Simulation summary

| Compound | Space group | System | Method | Remark | Result |
|---|---|---|---|---|---|
| rocksalt indium(II) selenide | - | aluminum on the indium site (AlIn), 1/16 substitution | GGA-PBE | - | density of states within about 0.4 eV of the Fermi level 0.431 states/eV per atom |
| RuCuAl2 | P4/mmm | - | rSCAN | - | density of states within about 0.4 eV of the Fermi level 0.357 states/eV per atom |
| α-SnO | P4/nmm | N substituting for O, 1 in 16 | rVV10 | - | density of states within about 0.4 eV of the Fermi level 0.106 states/eV per atom |
| MoTaSe2S2 | P-6m2 | - | r2SCAN+rVV10 | doubtful: the average over energy may be far from the value at the Fermi level itself, and can even change the other way | density of states within about 0.4 eV of the Fermi level 0.333 states/eV per atom |
| ordered Ta0.5Nb0.5C | P4/mmm | neutral vacant niobium site (VNb), 32 atoms per supercell | r²SCAN | - | density of states within about 0.4 eV of the Fermi level 0.312 states/eV per atom |
| Mn2Co3Ni3 | P-4m2 | Zn substituting for Ni (next to 4 Co, 4 Mn and 4 Ni), 16.7% Zn | GGA-PBE | - | density of states within about 0.4 eV of the Fermi level 1.224 states/eV per atom; largest spin moment on one atom 3.010 μB |
| MAX-phase Cr2CGe | - | neutral hydrogen in an interstitial position (H_i), 32 atoms per supercell | LDA | - | density of states within about 0.4 eV of the Fermi level 0.951 states/eV per atom |
| WNbSe2Te2 | P3m1 | - | r2SCAN+rVV10+SOC | doubtful: the average over energy may be far from the value at the Fermi level itself, and can even change the other way | density of states within about 0.4 eV of the Fermi level 0.433 states/eV per atom |
| A15 V3Ir | - | neutral vanadium on the iridium site, 32 atoms per supercell | r²SCAN | - | density of states within about 0.4 eV of the Fermi level 0.723 states/eV per atom |
| Si4GeC3 | P-43m | - | r2SCAN+rVV10 | doubtful | density of states within about 0.4 eV of the Fermi level 0.092 states/eV per atom |
| NbMo3As4 | Pm | neutral vacant molybdenum site (VMo) (site 1 of 3), biaxially strained by -1% in the (001) plane (ordered-cell indices), supercell of 32 atoms | GGA-PBEsol | - | density of states within about 0.4 eV of the Fermi level 0.515 states/eV per atom |
| Ti3NbN4 | R-3m | Hf substituting for Nb, 1 in 4 | GGA-PBE | - | density of states within about 0.4 eV of the Fermi level 0.386 states/eV per atom |